DFT results

- free pair of neutral chlorine and tantalum atoms, lowest-energy electronic solution found, vs. two non-interacting atoms: scalar-relativistic CCSD(T) (remark: not checked against measurements; lacks spin-orbit coupling, which matters here) pair interaction energy at an interatomic distance of 1 Å 130.5 eV, pair interaction energy at an interatomic distance of 1.1 Å 84.60 eV, pair interaction energy at an interatomic distance of 1.2 Å 54.36 eV, pair interaction energy at an interatomic distance of 1.3 Å 34.02 eV, pair interaction energy at an interatomic distance of 1.4 Å 20.66 eV, pair interaction energy at an interatomic distance of 1.5 Å 11.68 eV
- free pair of neutral silicon and ruthenium atoms, lowest-energy electronic solution found, vs. two non-interacting atoms: scalar-relativistic MP2 (remark: not checked against measurements; far from CCSD(T), as second order isn't enough) pair interaction energy at an interatomic distance of 1.4 Å 9.744 eV, pair interaction energy at an interatomic distance of 1.5 Å 3.850 eV, pair interaction energy at an interatomic distance of 1.6 Å -0.117 eV
- free pair of neutral oxygen and technetium atoms, lowest-energy electronic solution found, vs. two non-interacting atoms: scalar-relativistic CCSD(T) (remark: not checked against measurements) pair interaction energy at an interatomic distance of 0.7 Å 209.5 eV, pair interaction energy at an interatomic distance of 0.8 Å 113.6 eV, pair interaction energy at an interatomic distance of 0.9 Å 61.76 eV, pair interaction energy at an interatomic distance of 1 Å 32.97 eV, pair interaction energy at an interatomic distance of 1.1 Å 16.41 eV, pair interaction energy at an interatomic distance of 1.2 Å 6.643 eV
- free pair of neutral lithium and copper atoms, lowest-energy electronic solution found, vs. two non-interacting atoms: scalar-relativistic Hartree-Fock (remark: not checked against measurements) pair interaction energy at an interatomic distance of 0.3 Å 726.6 eV, pair interaction energy at an interatomic distance of 0.35 Å 491.6 eV, pair interaction energy at an interatomic distance of 0.4 Å 347.1 eV, pair interaction energy at an interatomic distance of 0.45 Å 253.8 eV, pair interaction energy at an interatomic distance of 0.5 Å 190.4 eV, pair interaction energy at an interatomic distance of 0.6 Å 111.0 eV
- free pair of neutral lithium and iodine atoms, lowest-energy electronic solution found, vs. two non-interacting atoms: scalar-relativistic r²SCAN (remark: not checked against measurements) pair interaction energy at an interatomic distance of 0.8 Å 88.39 eV, pair interaction energy at an interatomic distance of 0.9 Å 57.58 eV, pair interaction energy at an interatomic distance of 1 Å 38.82 eV, pair interaction energy at an interatomic distance of 1.1 Å 26.75 eV, pair interaction energy at an interatomic distance of 1.2 Å 18.38 eV, pair interaction energy at an interatomic distance of 1.3 Å 12.24 eV
- free pair of neutral hydrogen and antimony atoms, lowest-energy electronic solution found, vs. two non-interacting atoms: scalar-relativistic LDA (remark: not checked against measurements) pair interaction energy at an interatomic distance of 1.2 Å 1.019 eV, pair interaction energy at an interatomic distance of 1.3 Å -0.849 eV, pair interaction energy at an interatomic distance of 1.4 Å -1.995 eV
- an isolated pair of neutral La and Hg atoms, lowest electronic state found, relative to the separate atoms: scalar-relativistic CCSD(T) (remark: not checked against measurements) pair interaction energy at an interatomic distance of 1 Å 364.0 eV, pair interaction energy at an interatomic distance of 1.1 Å 231.8 eV, pair interaction energy at an interatomic distance of 1.2 Å 150.5 eV, pair interaction energy at an interatomic distance of 1.3 Å 99.76 eV, pair interaction energy at an interatomic distance of 1.4 Å 67.32 eV, pair interaction energy at an interatomic distance of 1.5 Å 46.10 eV
- free pair of neutral krypton and platinum atoms, lowest-energy electronic solution found, vs. two non-interacting atoms: scalar-relativistic Hartree-Fock (remark: not checked against measurements; lacks spin-orbit coupling, which matters here) pair interaction energy at an interatomic distance of 1.8 Å 7.220 eV, pair interaction energy at an interatomic distance of 2 Å 3.293 eV, pair interaction energy at an interatomic distance of 2.2 Å 1.816 eV, pair interaction energy at an interatomic distance of 2.4 Å 1.080 eV, pair interaction energy at an interatomic distance of 2.6 Å 0.610 eV
- free pair of neutral carbon and germanium atoms, lowest-energy electronic solution found, vs. two non-interacting atoms: scalar-relativistic PBE0 (remark: not checked against measurements) pair interaction energy at an interatomic distance of 1.5 Å -2.024 eV
- an isolated pair of neutral B and Sb atoms, lowest electronic state found, relative to the separate atoms: scalar-relativistic PBE0 (remark: not checked against measurements) pair interaction energy at an interatomic distance of 0.4 Å 1015.6 eV, pair interaction energy at an interatomic distance of 0.45 Å 753.3 eV, pair interaction energy at an interatomic distance of 0.5 Å 567.0 eV, pair interaction energy at an interatomic distance of 0.6 Å 325.6 eV, pair interaction energy at an interatomic distance of 0.7 Å 191.7 eV, pair interaction energy at an interatomic distance of 0.8 Å 117.1 eV
- free pair of neutral niobium and palladium atoms, lowest-energy electronic solution found, vs. two non-interacting atoms: scalar-relativistic Hartree-Fock (remark: not checked against measurements) pair interaction energy at an interatomic distance of 0.3 Å 11113.8 eV, pair interaction energy at an interatomic distance of 0.35 Å 7624.4 eV, pair interaction energy at an interatomic distance of 0.4 Å 5317.2 eV, pair interaction energy at an interatomic distance of 0.45 Å 3748.6 eV, pair interaction energy at an interatomic distance of 0.5 Å 2730.0 eV, pair interaction energy at an interatomic distance of 0.6 Å 1558.4 eV
- an isolated pair of neutral C and Na atoms, lowest electronic state found, relative to the separate atoms: scalar-relativistic MP2 (remark: not checked against measurements) pair interaction energy at an interatomic distance of 0.07 Å 8667.4 eV, pair interaction energy at an interatomic distance of 0.1 Å 5172.7 eV, pair interaction energy at an interatomic distance of 0.125 Å 3632.9 eV, pair interaction energy at an interatomic distance of 0.15 Å 2670.7 eV, pair interaction energy at an interatomic distance of 0.2 Å 1599.3 eV, pair interaction energy at an interatomic distance of 0.25 Å 1063.2 eV
- an isolated pair of neutral Rb and Au atoms, lowest electronic state found, relative to the separate atoms: scalar-relativistic ωB97M-V (remark: not checked against measurements) pair interaction energy at an interatomic distance of 0.8 Å 647.2 eV, pair interaction energy at an interatomic distance of 0.9 Å 396.6 eV, pair interaction energy at an interatomic distance of 1 Å 246.3 eV, pair interaction energy at an interatomic distance of 1.1 Å 155.7 eV, pair interaction energy at an interatomic distance of 1.2 Å 100.1 eV, pair interaction energy at an interatomic distance of 1.3 Å 65.02 eV
- free pair of neutral antimony and bismuth atoms, lowest-energy electronic solution found, vs. two non-interacting atoms: scalar-relativistic ωB97M-V (remark: not checked against measurements; lacks spin-orbit coupling, which matters here) pair interaction energy at an interatomic distance of 1.2 Å 155.9 eV, pair interaction energy at an interatomic distance of 1.3 Å 101.9 eV, pair interaction energy at an interatomic distance of 1.4 Å 67.17 eV, pair interaction energy at an interatomic distance of 1.5 Å 44.28 eV, pair interaction energy at an interatomic distance of 1.6 Å 28.90 eV, pair interaction energy at an interatomic distance of 1.8 Å 11.19 eV
- free pair of neutral lithium and oxygen atoms, lowest-energy electronic solution found, vs. two non-interacting atoms: scalar-relativistic PBE0 (remark: not checked against measurements) pair interaction energy at an interatomic distance of 1.2 Å -1.177 eV, pair interaction energy at an interatomic distance of 1.3 Å -2.302 eV
- free pair of neutral titanium and thallium atoms, lowest-energy electronic solution found, vs. two non-interacting atoms: scalar-relativistic ωB97M-V (remark: not checked against measurements) pair interaction energy at an interatomic distance of 0.3 Å 9987.6 eV, pair interaction energy at an interatomic distance of 0.35 Å 6688.6 eV, pair interaction energy at an interatomic distance of 0.4 Å 4585.0 eV, pair interaction energy at an interatomic distance of 0.45 Å 3237.7 eV, pair interaction energy at an interatomic distance of 0.5 Å 2355.9 eV, pair interaction energy at an interatomic distance of 0.6 Å 1318.6 eV